RuAl (Pm-3m), (211) cleavage, cut between atomic planes 1.22 Å apart, with Ru and Al outermost on both sides | r2SCAN (remark: r2SCAN probably overstates the clean faces' magnetism) | tensile stress across the cleavage plane when rigidly opened by 0.15 Å: 18.6 GPa | tensile stress across the cleavage plane when rigidly opened by 0.3 Å: 29.1 GPa | tensile stress across the cleavage plane when rigidly opened by 0.45 Å: 34.0 GPa | tensile stress across the cleavage plane when rigidly opened by 0.6 Å: 35.2 GPa | tensile stress across the cleavage plane when rigidly opened by 0.8 Å: 33.5 GPa | tensile stress across the cleavage plane when rigidly opened by 1.05 Å: 28.8 GPa
Co (P6₃/mmc), cleavage along a (0001) plane doped with Zn at Co sites, 4.78 Zn per nm² or 1 per 4 primitive cells of the plane, neutral cell, cut between atomic planes 1.98 Å apart | PBEsol | tensile stress across the cleavage plane when rigidly opened by 2.2 Å: 5.66 GPa
Ru (P6₃/mmc), cleavage along a (0001) plane doped with Ti at Ru sites, 3.95 Ti per nm² or 1 per 4 primitive cells of the plane, neutral cell, cut between atomic planes 2.13 Å apart | r2SCAN | tensile stress across the cleavage plane when rigidly opened by 0.25 Å: 30.4 GPa | tensile stress across the cleavage plane when rigidly opened by 0.45 Å: 37.2 GPa | tensile stress across the cleavage plane when rigidly opened by 0.55 Å: 37.8 GPa | tensile stress across the cleavage plane when rigidly opened by 0.65 Å: 37.3 GPa | tensile stress across the cleavage plane when rigidly opened by 0.9 Å: 33.3 GPa | tensile stress across the cleavage plane when rigidly opened by 1.4 Å: 21.6 GPa
Cu (Fm-3m), cleavage along a (111) plane doped with La at Cu sites, 4.52 La per nm² or 1 per 4 primitive cells of the plane, neutral cell, cut between atomic planes 2.06 Å apart | r2SCAN (remark: the guests by themselves already part the crystal) | tensile stress across the cleavage plane when rigidly opened by 0.25 Å: 4.63 GPa | tensile stress across the cleavage plane when rigidly opened by 0.45 Å: 6.40 GPa | tensile stress across the cleavage plane when rigidly opened by 0.65 Å: 7.13 GPa | tensile stress across the cleavage plane when rigidly opened by 0.79 Å: 7.24 GPa | tensile stress across the cleavage plane when rigidly opened by 0.9 Å: 7.19 GPa | tensile stress across the cleavage plane when rigidly opened by 1.4 Å: 6.16 GPa
Al (Fm-3m), (111) cleavage through a layer of interstitial N, 3.63 N per nm² or 1 per 4 primitive cells of the plane, neutral cell, cut between atomic planes 2.30 Å apart | r2SCAN | tensile stress across the cleavage plane when rigidly opened by 0.25 Å: 13.1 GPa | tensile stress across the cleavage plane when rigidly opened by 0.38 Å: 14.4 GPa | tensile stress across the cleavage plane when rigidly opened by 0.45 Å: 14.2 GPa | tensile stress across the cleavage plane when rigidly opened by 0.65 Å: 12.2 GPa | tensile stress across the cleavage plane when rigidly opened by 0.9 Å: 9.09 GPa | tensile stress across the cleavage plane when rigidly opened by 1.4 Å: 4.52 GPa
Si (Fd-3m), (111) cleavage, cut between atomic planes 2.36 Å apart | r2SCAN | tensile stress across the cleavage plane when rigidly opened by 1.4 Å: 15.0 GPa | tensile stress across the cleavage plane when rigidly opened by 1.9 Å: 4.78 GPa | tensile stress across the cleavage plane when rigidly opened by 2.6 Å: 1.31 GPa | tensile stress across the cleavage plane when rigidly opened by 3.6 Å: 0.21 GPa
MoSi2 (I4/mmm), cleavage on the (111) plane, C11b structure, cut between atomic planes 0.37 Å apart, with Si outermost on both sides | r2SCAN | tensile stress across the cleavage plane when rigidly opened by 0.15 Å: 20.6 GPa | tensile stress across the cleavage plane when rigidly opened by 0.3 Å: 32.0 GPa | tensile stress across the cleavage plane when rigidly opened by 0.45 Å: 37.2 GPa | tensile stress across the cleavage plane when rigidly opened by 0.6 Å: 38.3 GPa | tensile stress across the cleavage plane when rigidly opened by 0.8 Å: 36.1 GPa | tensile stress across the cleavage plane when rigidly opened by 1.05 Å: 30.0 GPa
AlN (P6₃mc), cleavage along a (10-10) plane doped with As at N sites, wurtzite structure, 1.62 As per nm² or 1 per 4 primitive cells of the plane, neutral cell, cut between atomic planes 1.79 Å apart, with Al and N outermost on both sides | r2SCAN | tensile stress across the cleavage plane when rigidly opened by 0.25 Å: 35.5 GPa | tensile stress across the cleavage plane when rigidly opened by 0.45 Å: 41.4 GPa | tensile stress across the cleavage plane when rigidly opened by 0.65 Å: 39.1 GPa | tensile stress across the cleavage plane when rigidly opened by 0.9 Å: 32.0 GPa | tensile stress across the cleavage plane when rigidly opened by 1.4 Å: 17.3 GPa | tensile stress across the cleavage plane when rigidly opened by 2.2 Å: 5.28 GPa
Mo (Im-3m), cleavage along a (110) plane doped with S at Mo sites, 3.56 S per nm² or 1 per 4 primitive cells of the plane, neutral cell, cut between atomic planes 2.23 Å apart | r2SCAN | tensile stress across the cleavage plane when rigidly opened by 2.2 Å: 7.83 GPa
NbC (Fm-3m), (211) cleavage, a cut that shares one atomic plane's atoms between the two sides, with C outermost on one side and Nb on the other | r2SCAN (remark: r2SCAN probably overstates the clean faces' magnetism; this cut was chosen for its relaxed work, and a flat one may break fewer bonds) | tensile stress across the cleavage plane when rigidly opened by 1.4 Å: 31.2 GPa | tensile stress across the cleavage plane when rigidly opened by 1.9 Å: 17.0 GPa | tensile stress across the cleavage plane when rigidly opened by 2.6 Å: 7.14 GPa | tensile stress across the cleavage plane when rigidly opened by 3.6 Å: 1.86 GPa